1. HfSiC2 (space group Pmc21, no. 26), (010) facet, 6.2 Å film: revTPSS (remark: doubtful: it includes the strain energy of another functional's geometry) surface formation energy 2.08 J m-2
2. SnGeBi2Se5 (space group Cm), (010) surface, 8.7 Å film: optB86b-vdW (remark: doubtful: it includes the strain energy of another functional's geometry) surface formation energy 0.38 J m-2
3. Sr2PtZn (space group P21/m, no. 11), (010) facet, 8.8 Å film: r2SCAN+SOC (remark: doubtful: it includes the strain energy of another functional's geometry) surface formation energy 0.67 J m-2
4. Z phase (NbCrN), (110) facet, 8.5 Å film: DFT (r2SCAN) surface formation energy 2.23 J m-2